RPBE//r2SCAN+rVV10 gives the etch step *Pt + *Br → PtBr(g) (the Pt is an adatom, and takes Br from the terrace) on Pt(111) + 0.9 Br nm⁻² (terrace) (surface area of 1.07 nm² per cell) (remark: not checked against measurements; another form of the site takes a further ligand with no barrier; its electronic state is in doubt; the open-shell product is less sure) a ΔE to the separated products of 2.52 eV.

GGA-PBEsol gives rutile-type TiO2 with 2 substitutional Sc on the Ti sublattice and 1 vacancy on the O sublattice per 8-formula-unit cell (lowest-energy arrangement considered, +2% biaxial epitaxial strain, (110) film, space group Cm, No. 8, ideal rutile axes ordered a ≤ b) (remark: not checked against measurements; functionals disagree on whether it's polar; for one orientation of the dopants; undoped rutile TiO2 comes out much too soft; includes local shifts around the defects) an average Ti polar off-centering along a of 0.041 angstrom, a mean Ti polar displacement ⟨u_b⟩ of 0.044 angstrom and an average c-axis polar displacement of titanium atoms of 0.000 angstrom.

ωB97M-V//PBE0-D3(BJ) gives the gas-phase reaction GaCl2(NHEt) → GaCl2 + NHEt (remark: not checked against measurements) a bond dissociation enthalpy at 298 K of 331.6 kJ/mol, a ΔG_r at 298 K and 1 bar of 280 kJ/mol, a ΔG_r at 500 K and 1 bar of 243 kJ/mol and a ΔG_r at 700 K and 1 bar of 206 kJ/mol.

PBE0-D3(BJ) predicts that the gas-phase reaction SiMe3(CH2Ph) → SiMe3 + CH2Ph has a d_reactant(Si-C), leaving ligand of 1.896 angstrom, a total Wiberg-Mayer bond index to the leaving ligand of 0.83, a relaxed force constant of the cleaved bond, before cleavage of 257 N/m, a q_Bader(leaving ligand) in the reactant of -0.71 e and a non-ZPE-corrected dissociation energy to fragments in their unrelaxed geometries of 386 kJ/mol.